Simulation summary

BaCaTi2O6 (Pmm2), cell parameters taken from BaPbTi2O6
functional: PBEsol
mean NN distance: 2.034 Å
average nearest-neighbor distance at the 8-coordinate Ca site: 2.589 Å

WNbSe4, two-dimensional (2D) nanosheet
functional: r2SCAN
mean NN distance: 2.566 Å
thickness between the outermost atoms: 3.700 Å
length of lattice vector a: 3.341 Å
lattice parameter b: 6.123 Å
average nearest-neighbor distance at the 8-coordinate Nb site: 2.701 Å